Calculations on the Nb-F pair (NbZr–FO) in monoclinic zirconium dioxide (P2<sub>1</sub>/c) (net charge +1, electron spin 1/2, host O site with 3 bonds to Zr averaging 2.09 Å, symmetry close to C1) with r2SCAN on HSE06 geometries yield a net spin on all the F atoms of 0.03 electrons, a net spin on all the Nb atoms of 0.76 electrons, a net spin on all the O atoms of 0.16 electrons and a net spin on all the Zr atoms of 0.05 electrons.